* Rh in Fm3̄m, randomly distributed B interstitials, defect-to-lattice-site ratio 5.8:100, frozen ions, orientationally averaged: r2SCAN + Kubo-Greenwood on PBEsol geometries (remark: not checked against measurements) residual (zero-temperature) resistivity 8.2 μΩ·cm, residual resistivity per unit defect concentration 1.4 μΩ cm per % of sites
* Ru₂Al₃ in I4/mmm, randomly located aluminum vacancy defects (V_Al), c = 6.0/100 per lattice site, or 10% relative to Al sites only, static ions, directional average: LDA + Kubo-Greenwood on PBEsol geometries (remark: not checked against measurements) residual (zero-temperature) resistivity 91.2 μΩ·cm, residual resistivity per unit defect concentration 15 μΩ cm per % of sites
* NiSi in Pnma, randomly distributed O interstitials, defect-to-lattice-site ratio 3.1:100, frozen ions, orientationally averaged: LDA + Kubo-Greenwood on PBEsol geometries (remark: not checked against measurements; a cell changed shape, which a film might not allow) residual (zero-temperature) resistivity 52.6 μΩ·cm, residual resistivity per unit defect concentration 17 μΩ cm per % of sites
* CuAl2 in I4/mcm, antisite disorder, long-range order parameter -0.01, where 1 is ordered and 0 random, atoms at rest, averaged over directions: PBEsol + Kubo-Greenwood (remark: not checked against measurements; the lattice partly rebuilt itself on relaxing; a cell changed shape, which a film might not allow) residual (zero-temperature) resistivity 43.2 μΩ·cm
* TiSi₂ in Cmcm, randomly distributed O interstitials, defect-to-lattice-site ratio 3.0:100, frozen ions, orientationally averaged: LDA + Kubo-Greenwood on PBEsol geometries (remark: not checked against measurements) residual (zero-temperature) resistivity 89.3 μΩ·cm, residual resistivity per unit defect concentration 29 μΩ cm per % of sites
* W in Im3̄m, randomly distributed N interstitials, defect-to-lattice-site ratio 12.0:100, frozen ions, orientationally averaged: PBEsol + Kubo-Greenwood (remark: not checked against measurements; spin-orbit coupling, which is left out, would probably raise it) residual (zero-temperature) resistivity 63.0 μΩ·cm, residual resistivity per unit defect concentration 5.2 μΩ cm per % of sites
* NiSi₂ in Fm3̄m, randomly located silicon vacancy defects (V_Si), c = 5.8/100 per lattice site, or 9% relative to Si sites only, static ions, directional average: PBEsol + Kubo-Greenwood (remark: not checked against measurements) residual (zero-temperature) resistivity 73.9 μΩ·cm, residual resistivity per unit defect concentration 13 μΩ cm per % of sites
* ScAl in Pm3̄m, randomly located scandium vacancy defects (V_Sc), c = 6.1/100 per lattice site, or 12% relative to Sc sites only, static ions, directional average: PBEsol + Kubo-Greenwood (remark: not checked against measurements) residual (zero-temperature) resistivity 100 μΩ·cm, residual resistivity per unit defect concentration 16 μΩ cm per % of sites
* ZrN in Fm3̄m, randomly distributed substitutional Cl on N sites, c = 12.0/100 per lattice site, or 24% relative to N sites only, static ions, directional average: LDA + Kubo-Greenwood on PBEsol geometries (remark: not checked against measurements) residual (zero-temperature) resistivity 76.7 μΩ·cm, residual resistivity per unit defect concentration 6.4 μΩ cm per % of sites
* amorphous ScSi, melt-quenched, atoms at rest: r2SCAN + Kubo-Greenwood on PBEsol geometries (remark: this method missed its lab check on glasses; a learned potential made the glass) residual electrical resistivity ρ_res 239 μΩ·cm
* TaSi₂ in P6₂22, randomly located tantalum vacancy defects (V_Ta), c = 3.2/100 per lattice site, or 10% relative to Ta sites only, static ions, directional average: LDA + Kubo-Greenwood on PBEsol geometries (remark: not checked against measurements) residual (zero-temperature) resistivity 145 μΩ·cm, residual resistivity per unit defect concentration 46 μΩ cm per % of sites
* Al₃Nb in I4/mmm, randomly distributed O interstitials, D0_22 phase, defect concentration 6.2 per 100 lattice sites, no lattice vibrations, isotropic average: PBEsol + Kubo-Greenwood (remark: not checked against measurements; over 15% unsure, as the sampled cells differ; the extrapolation to zero broadening is over 20% unsure; the cells have too few levels near the Fermi level for a sure extrapolation; the true value may be far higher, owing to localization; the host has few or slow carriers, so it may be off severalfold) residual (zero-temperature) resistivity 426 μΩ·cm, residual resistivity per unit defect concentration 68 μΩ cm per % of sites
* RuSi in Pm3̄m, randomly located silicon vacancy defects (V_Si), c = 11.8/100 per lattice site, or 24% relative to Si sites only, static ions, directional average: LDA + Kubo-Greenwood on PBEsol geometries (remark: not checked against measurements) residual (zero-temperature) resistivity 61.4 μΩ·cm, residual resistivity per unit defect concentration 5.2 μΩ cm per % of sites
* amorphous-phase RhSi, melt-quenched, frozen ions: r2SCAN + Kubo-Greenwood on PBEsol geometries (remark: this method missed its lab check on glasses; the true value may be far higher, owing to localization; not fully relaxed; a learned potential made the glass) residual electrical resistivity ρ_res 328 μΩ·cm
* AuAl₂ in Fm3̄m, randomly distributed substitutional Au on Al sites, c = 5.8/100 per lattice site, or 9% relative to Al sites only, static ions, directional average: LDA + Kubo-Greenwood on PBEsol geometries (remark: not checked against measurements; spin-orbit coupling, which is left out, would probably raise it) residual (zero-temperature) resistivity 17.1 μΩ·cm, residual resistivity per unit defect concentration 2.9 μΩ cm per % of sites
* Ni₂Al₃ in P3̄m1, randomly located aluminum vacancy defects (V_Al), c = 12.0/100 per lattice site, or 20% relative to Al sites only, static ions, directional average: PBEsol + Kubo-Greenwood (remark: not checked against measurements; the lattice partly rebuilt itself on relaxing; a cell changed shape, which a film might not allow) residual (zero-temperature) resistivity 65.0 μΩ·cm, residual resistivity per unit defect concentration 5.4 μΩ cm per % of sites